Relaxed structures from a DFT study of the ligand transfer O* + BBr3 → O-BBr2* + Br*, which hands Br to a top Ti atom (originally bonded to 5 O) on bare rutile TiO2(110)

They can include metastable forms and reference structures, such as a clean host or a free molecule. Learned potentials proposed many of the starting structures, and made any amorphous part.

A slab (BBr3H12O78Ti36), relaxed in r2SCAN+rVV10 with the first 54 atoms held:
130
Lattice="10.9719 0 0 3.3121 10.4601 0 0 0 27.5" pbc="T T F"
H 0.693 0.504 6
H 3.074 2.247 6
H 5.455 3.991 6
H 7.835 5.734 6
H 10.216 7.477 6
H 12.597 9.221 6
H 6.201 1.511 6.433
O 2.484 1.582 6.391
O 4.865 3.325 6.391
H 8.581 3.255 6.433
H 10.962 4.998 6.433
O 7.245 5.068 6.391
H 2.371 6.741 6.433
O 9.626 6.812 6.391
H 4.751 8.485 6.433
O 12.007 8.555 6.391
H 7.132 10.228 6.433
O 3.415 10.299 6.391
O 6.676 0.872 7.001
O 9.057 2.615 7.001
O 11.438 4.358 7.001
O 2.846 6.102 7.001
O 5.227 7.845 7.001
O 7.608 9.588 7.001
Ti 0 0 8.27
Ti 5.486 0 8.27
O 9.032 0.152 8.27
O 4.321 1.591 8.27
Ti 2.381 1.743 8.27
Ti 7.867 1.743 8.27
O 11.413 1.895 8.27
O 6.701 3.335 8.27
Ti 4.761 3.487 8.27
Ti 10.247 3.487 8.27
O 2.821 3.639 8.27
O 9.082 5.078 8.27
Ti 1.656 5.23 8.27
Ti 7.142 5.23 8.27
O 5.202 5.382 8.27
O 11.463 6.821 8.27
Ti 4.037 6.973 8.27
Ti 9.523 6.973 8.27
O 7.583 7.125 8.27
O 2.871 8.565 8.27
Ti 6.417 8.717 8.27
Ti 11.903 8.717 8.27
O 9.963 8.869 8.27
O 5.252 10.308 8.27
O 6.676 0.872 9.538
O 9.057 2.615 9.538
O 11.438 4.358 9.538
O 2.846 6.102 9.538
O 5.227 7.845 9.538
O 7.608 9.588 9.538
O 0.031 0.018 10.299
O 2.404 1.756 10.331
O 4.757 3.48 10.332
O 7.131 5.217 10.299
O 9.532 6.981 10.291
O 11.909 8.722 10.291
Ti 8.373 6.023 11.422
Ti 13.174 9.539 11.421
Ti 1.293 0.844 11.489
O 4.738 1.031 11.525
O 7.117 2.774 11.544
Ti 5.965 4.264 11.488
O 9.494 4.523 11.518
O 11.873 6.272 11.529
Ti 10.77 7.786 11.452
O 3.285 8.011 11.518
O 5.671 9.749 11.544
O 8.628 0.701 11.567
O 11.022 2.445 11.575
Ti 3.624 2.561 11.593
O 2.423 4.193 11.578
O 4.805 5.928 11.576
O 7.191 7.683 11.567
O 9.567 9.421 11.566
Ti 6.706 0.832 11.67
Ti 9.098 2.561 11.663
Ti 11.476 4.314 11.666
Ti 2.887 6.061 11.666
Ti 5.278 7.797 11.663
Ti 7.647 9.557 11.67
O 7.185 5.221 12.819
O 9.538 6.966 12.826
O 11.918 8.71 12.826
O 3.32 10.426 12.819
O 2.431 1.707 12.912
O 4.793 3.437 12.912
O 6.602 0.901 13.527
O 9.049 2.649 13.504
O 11.409 4.395 13.503
O 2.83 6.148 13.503
O 5.207 7.87 13.505
O 7.612 9.675 13.527
Ti 7.19 5.229 14.594
Ti 9.517 6.991 14.606
Ti 11.899 8.736 14.606
Ti 3.309 10.422 14.593
Ti 2.23 1.8 14.803
O 11.371 1.859 14.843
O 2.849 3.613 14.792
Ti 4.764 3.655 14.802
O 5.261 5.419 14.843
O 9.061 0.124 14.887
O 6.688 3.404 14.915
O 7.612 7.098 14.887
O 9.993 8.84 14.946
O 5.202 10.35 14.916
Ti 7.87 1.767 14.976
Ti 10.218 3.533 14.982
O 9.068 5.148 14.973
Ti 12.613 5.263 14.968
O 11.429 6.879 14.953
Ti 4.013 7.024 14.982
O 2.82 8.607 14.973
Ti 6.405 8.728 14.976
Ti 8.842 10.412 15.005
O 4.266 1.679 15.625
O 6.75 0.834 16.034
O 11.456 4.348 16.034
O 2.861 6.089 16.034
O 7.632 9.515 16.034
O 9.061 2.631 16.05
O 5.222 7.854 16.051
B 4.127 1.868 17.063
Br 2.062 1.882 17.444
Br 4.737 3.841 17.445
Br 4.941 0.756 18.464

A slab (BBr3H12O78Ti36), relaxed in r2SCAN+rVV10 with the first 54 atoms held:
130
Lattice="10.9719 0 0 3.3121 10.4601 0 0 0 27.5" pbc="T T F"
H 0.693 0.504 6
H 3.074 2.247 6
H 5.455 3.991 6
H 7.835 5.734 6
H 10.216 7.477 6
H 12.597 9.221 6
H 6.201 1.511 6.433
O 2.484 1.582 6.391
O 4.865 3.325 6.391
H 8.581 3.255 6.433
H 10.962 4.998 6.433
O 7.245 5.068 6.391
H 2.371 6.741 6.433
O 9.626 6.812 6.391
H 4.751 8.485 6.433
O 12.007 8.555 6.391
H 7.132 10.228 6.433
O 3.415 10.299 6.391
O 6.676 0.872 7.001
O 9.057 2.615 7.001
O 11.438 4.358 7.001
O 2.846 6.102 7.001
O 5.227 7.845 7.001
O 7.608 9.588 7.001
Ti 0 0 8.27
Ti 5.486 0 8.27
O 9.032 0.152 8.27
O 4.321 1.591 8.27
Ti 2.381 1.743 8.27
Ti 7.867 1.743 8.27
O 11.413 1.895 8.27
O 6.701 3.335 8.27
Ti 4.761 3.487 8.27
Ti 10.247 3.487 8.27
O 2.821 3.639 8.27
O 9.082 5.078 8.27
Ti 1.656 5.23 8.27
Ti 7.142 5.23 8.27
O 5.202 5.382 8.27
O 11.463 6.821 8.27
Ti 4.037 6.973 8.27
Ti 9.523 6.973 8.27
O 7.583 7.125 8.27
O 2.871 8.565 8.27
Ti 6.417 8.717 8.27
Ti 11.903 8.717 8.27
O 9.963 8.869 8.27
O 5.252 10.308 8.27
O 6.676 0.872 9.538
O 9.057 2.615 9.538
O 11.438 4.358 9.538
O 2.846 6.102 9.538
O 5.227 7.845 9.538
O 7.608 9.588 9.538
O 2.398 1.726 10.311
O 4.778 3.471 10.302
O 7.164 5.219 10.302
O 9.542 6.961 10.302
O 11.929 8.707 10.302
O 3.338 10.45 10.31
Ti 1.258 0.797 11.492
Ti 3.629 2.535 11.47
Ti 6.014 4.282 11.454
O 4.812 5.923 11.548
Ti 8.4 6.027 11.466
Ti 10.784 7.775 11.454
O 9.576 9.411 11.548
Ti 13.17 9.522 11.47
O 8.643 0.694 11.553
O 4.742 1.026 11.562
O 11.024 2.438 11.557
O 7.122 2.771 11.556
O 2.432 4.18 11.554
O 9.502 4.514 11.557
O 11.884 6.257 11.556
O 7.194 7.667 11.551
O 3.293 8 11.562
O 5.674 9.742 11.569
Ti 6.727 0.812 11.683
Ti 9.11 2.553 11.681
Ti 11.492 4.298 11.681
Ti 2.898 6.043 11.684
Ti 5.282 7.782 11.685
Ti 7.662 9.526 11.685
O 4.783 3.482 12.833
O 7.157 5.223 12.84
O 9.539 6.966 12.84
O 11.914 8.703 12.833
O 2.402 1.738 12.855
O 3.323 10.448 12.854
O 6.697 0.854 13.527
O 9.074 2.604 13.524
O 11.454 4.347 13.525
O 2.868 6.085 13.527
O 5.253 7.813 13.528
O 7.641 9.563 13.528
Ti 4.78 3.478 14.623
Ti 7.158 5.219 14.633
Ti 9.54 6.964 14.633
Ti 11.917 8.705 14.623
Ti 2.399 1.73 14.668
Ti 3.33 10.446 14.668
O 9.062 0.093 14.931
O 4.325 1.628 14.95
O 11.459 1.844 14.942
O 2.88 3.6 14.932
O 2.846 8.579 14.949
O 5.247 10.327 14.912
Ti 7.882 1.73 15.011
O 6.696 3.365 14.958
Ti 10.257 3.482 14.997
O 9.07 5.105 14.966
Ti 1.673 5.217 15.011
O 5.254 5.33 14.971
O 11.446 6.843 14.958
Ti 4.054 6.958 15.011
O 7.631 7.07 14.972
Ti 6.436 8.701 15.011
O 10.009 8.811 14.971
Ti 8.816 10.446 15.011
O 6.695 0.86 16.079
O 9.089 2.59 16.076
O 11.461 4.328 16.076
O 2.862 6.088 16.08
O 5.236 7.843 16.078
O 7.617 9.586 16.077
Br 2.525 1.836 17.723
Br 14.161 10.359 17.722
B 0.703 1.549 18.233
Br 10.761 2.798 19.289

A slab (BBr3H12O78Ti36), relaxed in r2SCAN+rVV10 with the first 54 atoms held:
130
Lattice="10.9719 0 0 3.3121 10.4601 0 0 0 27.5" pbc="T T F"
H 0.693 0.504 6
H 3.074 2.247 6
H 5.455 3.991 6
H 7.835 5.734 6
H 10.216 7.477 6
H 12.597 9.221 6
H 6.201 1.511 6.433
O 2.484 1.582 6.391
O 4.865 3.325 6.391
H 8.581 3.255 6.433
H 10.962 4.998 6.433
O 7.245 5.068 6.391
H 2.371 6.741 6.433
O 9.626 6.812 6.391
H 4.751 8.485 6.433
O 12.007 8.555 6.391
H 7.132 10.228 6.433
O 3.415 10.299 6.391
O 6.676 0.872 7.001
O 9.057 2.615 7.001
O 11.438 4.358 7.001
O 2.846 6.102 7.001
O 5.227 7.845 7.001
O 7.608 9.588 7.001
Ti 0 0 8.27
Ti 5.486 0 8.27
O 9.032 0.152 8.27
O 4.321 1.591 8.27
Ti 2.381 1.743 8.27
Ti 7.867 1.743 8.27
O 11.413 1.895 8.27
O 6.701 3.335 8.27
Ti 4.761 3.487 8.27
Ti 10.247 3.487 8.27
O 2.821 3.639 8.27
O 9.082 5.078 8.27
Ti 1.656 5.23 8.27
Ti 7.142 5.23 8.27
O 5.202 5.382 8.27
O 11.463 6.821 8.27
Ti 4.037 6.973 8.27
Ti 9.523 6.973 8.27
O 7.583 7.125 8.27
O 2.871 8.565 8.27
Ti 6.417 8.717 8.27
Ti 11.903 8.717 8.27
O 9.963 8.869 8.27
O 5.252 10.308 8.27
O 6.676 0.872 9.538
O 9.057 2.615 9.538
O 11.438 4.358 9.538
O 2.846 6.102 9.538
O 5.227 7.845 9.538
O 7.608 9.588 9.538
O 2.405 1.726 10.311
O 4.781 3.466 10.306
O 7.166 5.214 10.303
O 9.546 6.957 10.305
O 11.926 8.7 10.302
O 3.342 10.447 10.305
O 8.645 0.692 11.543
Ti 1.268 0.797 11.482
O 11.025 2.436 11.55
Ti 3.637 2.531 11.482
O 2.433 4.179 11.548
Ti 6.018 4.275 11.458
O 4.814 5.921 11.542
Ti 8.402 6.021 11.465
O 7.195 7.663 11.544
Ti 10.786 7.766 11.465
O 9.578 9.408 11.545
Ti 13.17 9.512 11.456
O 4.744 1.024 11.572
O 7.124 2.767 11.564
O 9.504 4.511 11.563
O 11.886 6.255 11.563
O 3.295 7.998 11.562
O 5.675 9.741 11.572
Ti 6.735 0.804 11.683
Ti 9.114 2.547 11.683
Ti 11.495 4.291 11.683
Ti 2.904 6.034 11.681
Ti 5.285 7.777 11.681
Ti 7.667 9.519 11.685
O 4.779 3.49 12.839
O 7.157 5.223 12.841
O 9.538 6.966 12.842
O 11.918 8.71 12.841
O 3.317 10.452 12.837
O 2.393 1.742 12.859
O 6.716 0.836 13.527
O 9.086 2.587 13.527
O 11.464 4.335 13.526
O 2.877 6.071 13.524
O 5.259 7.803 13.525
O 7.648 9.543 13.524
Ti 4.784 3.468 14.634
Ti 7.163 5.211 14.635
Ti 9.544 6.957 14.636
Ti 11.927 8.702 14.634
Ti 3.337 10.44 14.63
Ti 2.401 1.728 14.679
O 4.333 1.61 14.904
O 6.7 3.356 14.95
O 2.863 8.582 14.946
O 5.242 10.31 14.901
O 9.082 0.087 14.975
Ti 7.89 1.721 15.013
O 11.457 1.827 14.955
Ti 10.266 3.469 15.006
O 2.885 3.584 14.963
O 9.08 5.099 14.957
Ti 1.679 5.218 15.004
O 5.262 5.323 14.975
O 11.455 6.839 14.956
Ti 4.064 6.955 15.009
O 7.639 7.063 14.977
Ti 6.442 8.694 15.006
O 10.016 8.805 14.977
Ti 8.825 10.44 15.008
O 6.692 0.859 16.077
O 9.079 2.601 16.076
O 11.477 4.32 16.077
O 2.863 6.091 16.071
O 5.246 7.836 16.076
O 7.613 9.592 16.075
Br 2.556 1.388 17.701
B 1.627 2.872 18.534
Br 2.599 4.441 18.91
Br 10.799 2.639 19.041

A slab (BBr3H12O78Ti36), relaxed in r2SCAN+rVV10 with the first 54 atoms held:
130
Lattice="10.9719 0 0 3.3121 10.4601 0 0 0 27.5" pbc="T T F"
H 0.693 0.504 6
H 3.074 2.247 6
H 5.455 3.991 6
H 7.835 5.734 6
H 10.216 7.477 6
H 12.597 9.221 6
H 6.201 1.511 6.433
O 2.484 1.582 6.391
O 4.865 3.325 6.391
H 8.581 3.255 6.433
H 10.962 4.998 6.433
O 7.245 5.068 6.391
H 2.371 6.741 6.433
O 9.626 6.812 6.391
H 4.751 8.485 6.433
O 12.007 8.555 6.391
H 7.132 10.228 6.433
O 3.415 10.299 6.391
O 6.676 0.872 7.001
O 9.057 2.615 7.001
O 11.438 4.358 7.001
O 2.846 6.102 7.001
O 5.227 7.845 7.001
O 7.608 9.588 7.001
Ti 0 0 8.27
Ti 5.486 0 8.27
O 9.032 0.152 8.27
O 4.321 1.591 8.27
Ti 2.381 1.743 8.27
Ti 7.867 1.743 8.27
O 11.413 1.895 8.27
O 6.701 3.335 8.27
Ti 4.761 3.487 8.27
Ti 10.247 3.487 8.27
O 2.821 3.639 8.27
O 9.082 5.078 8.27
Ti 1.656 5.23 8.27
Ti 7.142 5.23 8.27
O 5.202 5.382 8.27
O 11.463 6.821 8.27
Ti 4.037 6.973 8.27
Ti 9.523 6.973 8.27
O 7.583 7.125 8.27
O 2.871 8.565 8.27
Ti 6.417 8.717 8.27
Ti 11.903 8.717 8.27
O 9.963 8.869 8.27
O 5.252 10.308 8.27
O 6.676 0.872 9.538
O 9.057 2.615 9.538
O 11.438 4.358 9.538
O 2.846 6.102 9.538
O 5.227 7.845 9.538
O 7.608 9.588 9.538
O 0.031 0.003 10.295
O 2.401 1.731 10.308
O 4.773 3.469 10.297
O 7.164 5.219 10.298
O 9.536 6.959 10.303
O 11.921 8.708 10.288
Ti 5.979 4.274 11.426
Ti 13.179 9.569 11.409
O 4.803 5.928 11.543
Ti 8.371 6.023 11.49
O 11.89 6.257 11.539
O 7.194 7.674 11.548
Ti 10.781 7.774 11.453
O 3.292 7.997 11.534
O 9.566 9.409 11.542
O 5.68 9.733 11.548
O 8.64 0.699 11.551
Ti 1.302 0.872 11.582
O 4.754 1.011 11.551
O 11.013 2.448 11.564
Ti 3.572 2.506 11.566
O 7.122 2.76 11.555
O 2.433 4.201 11.551
O 9.506 4.514 11.559
Ti 2.909 6.049 11.567
Ti 7.666 9.532 11.562
Ti 6.717 0.829 11.689
Ti 9.098 2.568 11.678
Ti 11.483 4.313 11.688
Ti 5.26 7.829 11.677
O 2.405 1.729 12.842
O 4.79 3.471 12.82
O 7.162 5.218 12.848
O 9.56 6.96 12.83
O 11.916 8.71 12.831
O 3.316 10.439 12.829
O 6.697 0.849 13.539
O 9.062 2.611 13.536
O 11.453 4.372 13.534
O 2.847 6.121 13.509
O 5.226 7.848 13.523
O 7.623 9.586 13.506
Ti 4.773 3.457 14.607
Ti 9.543 6.957 14.622
Ti 11.915 8.726 14.615
Ti 3.343 10.457 14.62
Ti 7.118 5.255 14.672
O 5.203 5.351 14.843
Ti 3.924 6.898 14.826
O 7.629 7.126 14.847
Ti 6.537 8.811 14.806
O 4.331 1.62 14.916
O 11.428 1.841 14.918
O 2.872 3.613 14.919
O 5.223 10.291 14.921
Ti 5.542 0.019 15.014
O 9.077 0.104 14.961
Ti 7.89 1.752 15.016
O 6.677 3.376 14.955
Ti 10.235 3.48 15.004
O 9.065 5.128 14.961
Ti 12.596 5.204 15.012
O 11.455 6.857 14.963
O 2.873 8.587 14.951
O 10.012 8.827 14.955
Ti 2.389 1.758 15.143
O 2.884 6.091 16.041
O 7.609 9.563 16.031
O 6.696 0.876 16.093
O 9.067 2.62 16.088
O 11.445 4.339 16.082
O 5.308 7.748 16.16
B 5.636 7.324 17.368
Br 2.399 1.718 17.511
Br 6.791 5.723 17.582
Br 5.062 8.166 18.974

A slab (BBr3H12O78Ti36), relaxed in r2SCAN+rVV10 with the first 54 atoms held:
130
Lattice="10.9719 0 0 3.3121 10.4601 0 0 0 27.5" pbc="T T F"
H 0.693 0.504 6
H 3.074 2.247 6
H 5.455 3.991 6
H 7.835 5.734 6
H 10.216 7.477 6
H 12.597 9.221 6
H 6.201 1.511 6.433
O 2.484 1.582 6.391
O 4.865 3.325 6.391
H 8.581 3.255 6.433
H 10.962 4.998 6.433
O 7.245 5.068 6.391
H 2.371 6.741 6.433
O 9.626 6.812 6.391
H 4.751 8.485 6.433
O 12.007 8.555 6.391
H 7.132 10.228 6.433
O 3.415 10.299 6.391
O 6.676 0.872 7.001
O 9.057 2.615 7.001
O 11.438 4.358 7.001
O 2.846 6.102 7.001
O 5.227 7.845 7.001
O 7.608 9.588 7.001
Ti 0 0 8.27
Ti 5.486 0 8.27
O 9.032 0.152 8.27
O 4.321 1.591 8.27
Ti 2.381 1.743 8.27
Ti 7.867 1.743 8.27
O 11.413 1.895 8.27
O 6.701 3.335 8.27
Ti 4.761 3.487 8.27
Ti 10.247 3.487 8.27
O 2.821 3.639 8.27
O 9.082 5.078 8.27
Ti 1.656 5.23 8.27
Ti 7.142 5.23 8.27
O 5.202 5.382 8.27
O 11.463 6.821 8.27
Ti 4.037 6.973 8.27
Ti 9.523 6.973 8.27
O 7.583 7.125 8.27
O 2.871 8.565 8.27
Ti 6.417 8.717 8.27
Ti 11.903 8.717 8.27
O 9.963 8.869 8.27
O 5.252 10.308 8.27
O 6.676 0.872 9.538
O 9.057 2.615 9.538
O 11.438 4.358 9.538
O 2.846 6.102 9.538
O 5.227 7.845 9.538
O 7.608 9.588 9.538
O 0.029 0.008 10.293
O 2.395 1.741 10.313
O 4.76 3.473 10.293
O 7.163 5.231 10.292
O 9.539 6.968 10.307
O 11.912 8.708 10.292
Ti 5.942 4.322 11.399
Ti 13.143 9.604 11.399
O 8.629 0.701 11.546
O 4.753 1.027 11.55
O 7.113 2.764 11.533
O 4.811 5.941 11.547
Ti 8.358 6.09 11.489
Ti 10.734 7.826 11.488
O 3.303 8.008 11.534
O 5.671 9.734 11.549
Ti 1.267 0.913 11.578
Ti 6.683 0.866 11.566
O 11.003 2.45 11.567
Ti 3.52 2.571 11.579
O 2.428 4.205 11.567
O 9.495 4.517 11.557
O 11.883 6.266 11.556
O 7.185 7.673 11.556
Ti 5.233 7.836 11.566
O 9.572 9.422 11.556
Ti 9.07 2.601 11.688
Ti 11.446 4.35 11.677
Ti 2.862 6.092 11.689
Ti 7.617 9.58 11.691
O 2.395 1.737 12.844
O 4.795 3.487 12.828
O 7.152 5.2 12.82
O 9.539 6.966 12.85
O 11.943 8.708 12.82
O 3.316 10.438 12.828
O 6.676 0.886 13.518
O 9.038 2.616 13.537
O 11.434 4.374 13.528
O 2.862 6.128 13.538
O 5.225 7.857 13.519
O 7.606 9.602 13.541
Ti 0.019 0.01 14.616
Ti 4.759 3.481 14.616
Ti 7.15 5.211 14.603
Ti 11.932 8.713 14.603
Ti 9.506 7.01 14.695
Ti 5.604 0.099 14.823
O 7.576 7.096 14.837
Ti 6.299 8.643 14.824
O 10.006 8.875 14.837
O 9.079 0.119 14.941
O 4.319 1.611 14.942
O 11.417 1.852 14.896
O 2.873 3.631 14.896
O 9.048 5.125 14.95
O 5.231 5.337 14.941
O 11.44 6.876 14.95
O 5.246 10.325 14.942
Ti 7.918 1.77 15.027
O 6.681 3.366 14.963
Ti 10.258 3.51 14.998
Ti 12.615 5.236 14.998
Ti 4.007 6.942 15.028
O 2.86 8.602 14.964
Ti 2.377 1.763 15.138
O 6.683 0.841 16.048
O 5.266 7.837 16.049
O 9.082 2.627 16.092
O 11.441 4.366 16.071
O 2.839 6.09 16.092
O 7.701 9.473 16.204
B 8.058 8.985 17.376
Br 2.311 1.851 17.502
Br 9.242 7.373 17.494
Br 7.562 9.66 19.081

A slab (BBr3H12O78Ti36), relaxed in r2SCAN+rVV10 with the first 54 atoms held:
130
Lattice="10.9719 0 0 3.3121 10.4601 0 0 0 27.5" pbc="T T F"
H 0.693 0.504 6
H 3.074 2.247 6
H 5.455 3.991 6
H 7.835 5.734 6
H 10.216 7.477 6
H 12.597 9.221 6
H 6.201 1.511 6.433
O 2.484 1.582 6.391
O 4.865 3.325 6.391
H 8.581 3.255 6.433
H 10.962 4.998 6.433
O 7.245 5.068 6.391
H 2.371 6.741 6.433
O 9.626 6.812 6.391
H 4.751 8.485 6.433
O 12.007 8.555 6.391
H 7.132 10.228 6.433
O 3.415 10.299 6.391
O 6.676 0.872 7.001
O 9.057 2.615 7.001
O 11.438 4.358 7.001
O 2.846 6.102 7.001
O 5.227 7.845 7.001
O 7.608 9.588 7.001
Ti 0 0 8.27
Ti 5.486 0 8.27
O 9.032 0.152 8.27
O 4.321 1.591 8.27
Ti 2.381 1.743 8.27
Ti 7.867 1.743 8.27
O 11.413 1.895 8.27
O 6.701 3.335 8.27
Ti 4.761 3.487 8.27
Ti 10.247 3.487 8.27
O 2.821 3.639 8.27
O 9.082 5.078 8.27
Ti 1.656 5.23 8.27
Ti 7.142 5.23 8.27
O 5.202 5.382 8.27
O 11.463 6.821 8.27
Ti 4.037 6.973 8.27
Ti 9.523 6.973 8.27
O 7.583 7.125 8.27
O 2.871 8.565 8.27
Ti 6.417 8.717 8.27
Ti 11.903 8.717 8.27
O 9.963 8.869 8.27
O 5.252 10.308 8.27
O 6.676 0.872 9.538
O 9.057 2.615 9.538
O 11.438 4.358 9.538
O 2.846 6.102 9.538
O 5.227 7.845 9.538
O 7.608 9.588 9.538
O 2.403 1.721 10.318
O 4.772 3.457 10.293
O 7.17 5.213 10.29
O 9.545 6.956 10.297
O 11.935 8.704 10.29
O 3.35 10.457 10.305
Ti 5.977 4.264 11.41
Ti 13.195 9.572 11.434
O 8.644 0.698 11.542
O 2.432 4.195 11.537
O 4.807 5.924 11.517
Ti 8.388 6.03 11.465
O 7.198 7.67 11.524
Ti 10.796 7.783 11.451
O 9.565 9.406 11.526
Ti 1.295 0.86 11.608
O 4.755 1.009 11.571
O 11.016 2.447 11.557
Ti 3.567 2.501 11.564
O 7.124 2.759 11.56
O 9.506 4.512 11.564
Ti 2.912 6.039 11.564
O 11.891 6.257 11.552
O 3.297 7.993 11.561
Ti 7.666 9.526 11.567
O 5.681 9.727 11.57
Ti 6.72 0.82 11.687
Ti 9.102 2.559 11.678
Ti 11.484 4.307 11.688
Ti 5.268 7.814 11.679
O 4.795 3.498 12.819
O 7.153 5.229 12.828
O 9.537 6.966 12.836
O 11.886 8.724 12.816
O 2.403 1.741 12.852
O 3.315 10.452 12.854
O 6.719 0.822 13.535
O 9.078 2.59 13.537
O 11.462 4.348 13.533
O 2.885 6.061 13.5
O 5.282 7.786 13.526
O 7.643 9.532 13.512
Ti 4.788 3.446 14.608
Ti 7.151 5.22 14.616
Ti 9.549 6.949 14.629
Ti 11.921 8.714 14.6
Ti 3.368 10.408 14.683
Ti 3.954 6.854 14.813
O 2.861 8.525 14.785
Ti 6.56 8.773 14.828
O 4.363 1.617 14.865
O 11.446 1.818 14.946
O 6.704 3.36 14.942
O 2.894 3.617 14.898
O 11.449 6.834 14.939
O 5.264 10.298 14.878
Ti 5.554 0.005 15.01
O 9.083 0.072 14.97
Ti 7.908 1.727 15.014
Ti 10.255 3.453 15.007
O 9.072 5.101 14.954
Ti 12.607 5.188 15.005
O 5.257 5.347 14.955
O 7.616 7.076 14.969
O 10.005 8.804 14.966
Ti 2.403 1.754 15.106
O 2.871 6.108 16.032
O 7.607 9.579 16.037
O 6.703 0.864 16.09
O 9.084 2.59 16.089
O 11.459 4.323 16.08
O 5.17 7.905 16.161
B 4.841 8.327 17.372
Br 2.571 1.808 17.476
Br 3.418 9.677 17.605
Br 5.688 7.701 18.959

A slab (BBr3H12O78Ti36), relaxed in r2SCAN+rVV10 with the first 54 atoms held:
130
Lattice="10.9719 0 0 3.3121 10.4601 0 0 0 27.5" pbc="T T F"
H 0.693 0.504 6
H 3.074 2.247 6
H 5.455 3.991 6
H 7.835 5.734 6
H 10.216 7.477 6
H 12.597 9.221 6
H 6.201 1.511 6.433
O 2.484 1.582 6.391
O 4.865 3.325 6.391
H 8.581 3.255 6.433
H 10.962 4.998 6.433
O 7.245 5.068 6.391
H 2.371 6.741 6.433
O 9.626 6.812 6.391
H 4.751 8.485 6.433
O 12.007 8.555 6.391
H 7.132 10.228 6.433
O 3.415 10.299 6.391
O 6.676 0.872 7.001
O 9.057 2.615 7.001
O 11.438 4.358 7.001
O 2.846 6.102 7.001
O 5.227 7.845 7.001
O 7.608 9.588 7.001
Ti 0 0 8.27
Ti 5.486 0 8.27
O 9.032 0.152 8.27
O 4.321 1.591 8.27
Ti 2.381 1.743 8.27
Ti 7.867 1.743 8.27
O 11.413 1.895 8.27
O 6.701 3.335 8.27
Ti 4.761 3.487 8.27
Ti 10.247 3.487 8.27
O 2.821 3.639 8.27
O 9.082 5.078 8.27
Ti 1.656 5.23 8.27
Ti 7.142 5.23 8.27
O 5.202 5.382 8.27
O 11.463 6.821 8.27
Ti 4.037 6.973 8.27
Ti 9.523 6.973 8.27
O 7.583 7.125 8.27
O 2.871 8.565 8.27
Ti 6.417 8.717 8.27
Ti 11.903 8.717 8.27
O 9.963 8.869 8.27
O 5.252 10.308 8.27
O 6.676 0.872 9.538
O 9.057 2.615 9.538
O 11.438 4.358 9.538
O 2.846 6.102 9.538
O 5.227 7.845 9.538
O 7.608 9.588 9.538
O 0.03 0.008 10.293
O 2.396 1.74 10.313
O 4.761 3.472 10.293
O 7.164 5.23 10.291
O 9.539 6.967 10.307
O 11.912 8.707 10.291
Ti 5.954 4.305 11.399
Ti 13.156 9.587 11.399
O 8.629 0.7 11.546
O 4.754 1.026 11.55
O 7.115 2.763 11.533
O 4.812 5.94 11.546
Ti 8.37 6.073 11.489
Ti 10.745 7.812 11.487
O 3.303 8.006 11.533
O 5.672 9.733 11.549
Ti 1.278 0.898 11.578
Ti 6.692 0.851 11.566
O 11.004 2.449 11.566
Ti 3.53 2.558 11.579
O 2.428 4.203 11.567
O 9.496 4.516 11.556
O 11.884 6.265 11.556
O 7.185 7.673 11.555
Ti 5.247 7.822 11.564
O 9.572 9.421 11.555
Ti 9.077 2.589 11.687
Ti 11.456 4.338 11.677
Ti 2.87 6.084 11.689
Ti 7.623 9.574 11.691
O 2.397 1.736 12.844
O 4.795 3.487 12.828
O 7.152 5.2 12.82
O 9.539 6.965 12.849
O 11.943 8.708 12.82
O 3.316 10.439 12.828
O 6.677 0.883 13.519
O 9.041 2.613 13.537
O 11.436 4.372 13.527
O 2.864 6.126 13.537
O 5.226 7.855 13.518
O 7.607 9.601 13.541
Ti 0.019 0.01 14.616
Ti 4.759 3.48 14.616
Ti 7.15 5.211 14.603
Ti 11.932 8.713 14.603
Ti 9.507 7.009 14.694
Ti 5.604 0.097 14.826
O 7.577 7.095 14.838
Ti 6.299 8.642 14.82
O 10.006 8.875 14.836
O 9.079 0.119 14.942
O 4.32 1.61 14.942
O 11.418 1.852 14.898
O 2.874 3.63 14.895
O 9.049 5.124 14.949
O 5.232 5.335 14.942
O 11.441 6.876 14.948
O 5.247 10.324 14.941
Ti 7.918 1.77 15.027
O 6.682 3.365 14.962
Ti 10.258 3.509 14.997
Ti 12.616 5.234 14.998
Ti 4.008 6.941 15.028
O 2.861 8.602 14.962
Ti 2.378 1.762 15.139
O 6.684 0.841 16.049
O 5.267 7.837 16.048
O 9.082 2.626 16.091
O 11.442 4.365 16.07
O 2.839 6.09 16.092
O 7.701 9.471 16.203
B 8.032 8.964 17.375
Br 2.317 1.853 17.503
Br 9.252 7.379 17.494
Br 7.455 9.579 19.078
